DFT results

ullmannite-type PdSbS by r2SCAN -> width of the hyperbolic energy window 0.00 eV, C*ab 8, CIE L* 70, a* (redness/greenness) 8, CIE b* -1, minimum ħω_p over polarizations 2.42 eV
CaZnAl2 (#63) by r2SCAN -> width of the hyperbolic energy window 0.00 eV, C*ab 4, CIE L* 83, a* (redness/greenness) 0.00, CIE b* -4, minimum ħω_p over polarizations 3.51 eV
PdHg (Pm-3m) by r2SCAN -> width of the hyperbolic energy window 0.00 eV, C*ab 8, CIE L* 76, a* (redness/greenness) 2, CIE b* 7, minimum ħω_p over polarizations 7.14 eV
Pt3Sb (#139) by r2SCAN -> width of the hyperbolic energy window 0.00 eV, C*ab 3, CIE L* 84, a* (redness/greenness) -3, CIE b* 1, minimum ħω_p over polarizations 1.13 eV
Ca3Au2Zn2P4 (#164) by r2SCAN+rVV10 -> width of the hyperbolic energy window 0.00 eV, C*ab 4, CIE L* 71, a* (redness/greenness) -4, CIE b* 0.00, integrated solar absorptance A_sol of an optically flat surface 64 %